Calculated properties

| Compound | Space group | Functional | Remark | Result |
|---|---|---|---|---|
| NaIn$_2$SbTe$_2$ | I$\bar{4}$m2, #119 | TM | - | calculated E$_g$^dir 0.571 eV |
| Ni$_5$GeAs | P4/mmm, #123 | AM05 | - | electronic DOS in a window of about ±0.2 eV centered on the Fermi energy 0.612 states/eV per atom |
| BaAg$_2$SiS$_3$Se | P1, #1 | DFT-r2SCAN | without LO-TO splitting | ω$_{max}$(Γ) 510 cm⁻¹ |
| RbAlIn2I6 | R3 | DFT-r2SCAN | - | E$_f$ -0.9 eV per atom |
| MgScPtCu | F-43m | DFT-r2SCAN | - | bulk elastic modulus 115 GPa |
| tetragonal Ti₃Cu₃NbTa | P4mm | DFT-r2SCAN | - | lowest optical-branch frequency at the BZ center (negative for an imaginary mode) 95.01 cm⁻¹ |
| BePb$_3$S$_2$Te$_2$ | R3m, #160 | SCAN | - | harmonic average of the effective mass of holes over crystal directions 0.635 m₀ |
| MgZrNi2 | Amm2 | HSEsol+SOC | - | electronic DOS in a window of about ±0.2 eV centered on the Fermi energy 0.557 states/eV per atom |